First-principles data

Ni₉Y₂Gd in R-3m, no. 166 | DFT-r2SCAN | theoretical density 8.44 g/cm3 | formation energy ΔE_cp relative to the most competing phases 1 meV per atom | cohesive energy (E_coh) 4.85 eV per atom | DOS(E_F) 0.73 per eV per atom
Sc5Pd2 in Cccm | DFT-r2SCAN | theoretical density 4.99 g/cm3 | formation energy ΔE_cp relative to the most competing phases 40 meV per atom | cohesive energy (E_coh) 4.58 eV per atom | DOS(E_F) 0.79 per eV per atom
Th6PtC4 in Cmcm | r²SCAN+rVV10 | theoretical density 11.65 g/cm3 | formation energy ΔE_cp relative to the most competing phases -10 meV per atom | cohesive energy (E_coh) 7.40 eV per atom | DOS(E_F) 0.73 per eV per atom
Mg5VO6 in C2/m | r²SCAN+U | theoretical density 3.93 g/cm3 | formation energy ΔE_cp relative to the most competing phases 10 meV per atom
AlB2-type ScB₂ in P6/mmm, no. 191 | DFT-r2SCAN | theoretical density 3.67 g/cm3 | formation energy ΔE_cp relative to the most competing phases -463 meV per atom | cohesive energy (E_coh) 6.37 eV per atom | DOS(E_F) 0.28 per eV per atom; vs measured: density 3.67 g/cm³ (hexagonal)
AgAl3 in Pmmn | DFT-r2SCAN | theoretical density 4.85 g/cm3 | formation energy ΔE_cp relative to the most competing phases 6 meV per atom | cohesive energy (E_coh) 3.43 eV per atom | DOS(E_F) 0.28 per eV per atom
Zr4TaC4 in I4/m | DFT-PBEsol | theoretical density 8.02 g/cm3 | formation energy ΔE_cp relative to the most competing phases 66 meV per atom | DOS(E_F) 0.54 per eV per atom
TaTiGaO₆ in P4₂nm, no. 102 | DFT-r2SCAN | theoretical density 6.80 g/cm3 | formation energy ΔE_cp relative to the most competing phases 23 meV per atom | cohesive energy (E_coh) 6.46 eV per atom